A vanadium-on-indium substitution in bixbyite In₂O₃ in Ia3̄, #206 (charge 0, spin 1, on the In site with 6 O at a mean 2.19 Å, about C2 symmetry, nucleus: In with 6 O at 2.14 to 2.23 Å, 3.33 Å from the atom with the most spin, mean of 2 alike) was studied in PBEsol on HSE06 geometries (remark: the sign means little, as η is near 1), where its ¹¹⁵In nuclear quadrupole coupling constant equals 94.8 MHz.
Within HSE06 + one-dimensional multiphonon theory, a defect pair of a missing arsenic atom and a zinc-on-gallium substitution in cubic GaAs (total magnetic moment 1 μB for q = -1 and 0 μB for q = -2) (remark: one charge is never the lowest (negative U); one vibration describes it poorly; such values missed their lab check badly, and real capture can be far faster) is found to have a σ_n (direct multiphonon, 300 K, q = -1) of 2.4e-16 cm², a σ_n (direct multiphonon, 150 K, q = -1) of 4.4e-17 cm², a σ_n (direct multiphonon, 450 K, q = -1) of 3.8e-16 cm², a nonradiative electron capture coefficient at room temperature, direct multiphonon emission, for a center initially in charge state -1 of 1.1e-08 cm³/s and an apparent activation energy for thermally activated electron capture, from σ_n(T) near 300 K, capture at charge -1 of 0.04 eV.
Pt migration by the vacancy mechanism in Ta2AlC in P63/mmc (on Al's site, paired with a vacancy of Al) was studied in RPBE on r2SCAN geometries (remark: the same calculation in r2SCAN missed its lab check; diffusion in real samples may be far faster), where its diffusion activation energy at the equilibrium vacancy concentration, bulk Al reference equals 3.43 eV.
A Si atom (bonded to 4 N at 1.72 to 1.82 Å; 3.0 Å from the defect's centre; 4.1 Å into the amorphous Si3N4 from the interface at the Ga face (0001) of GaN) at an N vacancy (charge +3; 5.1 Å into the amorphous Si3N4 from the interface at the Ga face (0001) of GaN) in a stack of Si₃N₄/GaN stack with interfaces on the polar GaN faces was studied in r2SCAN ΔSCF on HSE06 geometries (remark: atoms' shifts narrowly missed their lab check; one small model of the interface; includes a wider rearrangement of the stack; a lower structure may be missing; the frozen core made Si's shifts 12% too large in test molecules), where its silicon 2p binding energy minus its average over the interior of the amorphous Si₃N₄ lacking the defect equals 1.29 eV.
A Ga atom (with a share of the trapped electrons; neighbours O at 1.86, 1.92 and 2.02 Å; nearest metal In at 2.68 Å; 2.37 Å from the defect) at interstitial H (charge -1; as a hydroxyl; nearest metals Ga at 2.3 Å, Ga at 2.4 Å, In at 2.8 Å, In at 3.0 Å and In at 3.1 Å) in amorphous InGaO_x (In/Ga = 3/1) was studied in HSE06 ΔSCF on r2SCAN geometries (remark: not checked against measurements; a learned potential made the glass; it may ionize in a larger cell; metals trap two of the electrons, and in HSE06 such forms are almost never as stable as charge +1; without the cell's charged background, about 0.2 eV higher per unit of positive charge), where its Ga 2p chemical shift in binding energy, referenced to the average of all Ga sites in the defect-free film equals -0.78 eV.
Within r2SCAN+rVV10, one Cl atom on free-standing monolayer h-BN with a six-atom pore (one ring) whose 6 edge atoms are each terminated by one H (remark: barely checked against measurements) is found to have an E_ads at the preferred site (vs. isolated atom, > 0 if bound) of 0.76 eV, a relative energy at the most stable site, ½ Cl₂ reference of 0.53 eV and a ΔE vs a pristine-sheet adatom (deepest site) of -0.12 eV.
Mn on Zr's site in monoclinic ZrO2 in P21/c (charge -2, spin 5/2, about C1 symmetry, nucleus: Mn with 7 O at 2.09 to 2.45 Å, part of the defect and with the most spin) was studied in DD-PBE0 on HSE06 geometries (remark: transition-metal guests' couplings missed their lab check; the orbital term is left out, and may be large), where its isotropic hyperfine constant a of ⁵⁵Mn equals -164 MHz and its ⁵⁵Mn anisotropic hyperfine coupling b (A∥ = a + 2b) equals -0.75 MHz.
Within PBEsol, polar orthorhombic (Pca21) ZrO2 with Zn on 3.12% of the cation sites and W on 3.12% of the cation sites (stress-free, one quasi-random Zr30ZnWO64 cell, uniform polarization reversal with the polar and spacer layers swapping roles) (remark: not checked against measurements) is found to have a ΔE between final and initial polarization states, E_final − E_initial, with dopants kept on their original sites of -1.0 meV per formula unit and a switched charge density along c divided by two (P_s) of 53.1 μC cm⁻².